Simulation summary

Crystal	Space group	System	Theory	Result	measured
wurtzite zinc sulfide	P63mc	sheared by +2.25% between the [1-100] and [0001] axes	HSE06	theoretical band gap 3.3 eV	unstrained ZnS (2H, P63mc): band gap 3.91 eV (2 K, gap at Gamma)
In2B3As4Sb	Cm	-	GGA-PBEsol	lowest optical phonon at the zone centre (negative if imaginary) 33.94 cm⁻¹	-
cubic Ba2ZnCd	Fm-3m	-	GGA-PBEsol	density of states within about 0.2 eV of the Fermi level 0.728 states/eV per atom; mean Fermi velocity 5.065 10⁵ m/s	-
trigonal Ti3HfAl8	P3m1	-	AM05	density of states within about 0.4 eV of the Fermi level 0.473 states/eV per atom	-